Simulation summary

GGA-PBE gives WC-type NbN (space group P-6m2) a lowest zone-center optical phonon frequency (negative if imaginary) of 504.0 1/cm.
GGA-PBE predicts that NaMgCo6Si4 (space group Imm2) has an atomic volume of 13.2 Å^3/atom.
GGA-PBE gives Cd2SSe (space group Cm) (Cm order with 44% unlike pairs) a calculated Eg of 0.71 eV.
GGA-PBE predicts that W₂S₃Te (space group Pmc2₁) (ε = -3.6% along [100], all other strain components zero) (remark: doubtful) has an average electron effective mass of 0.46 m₀.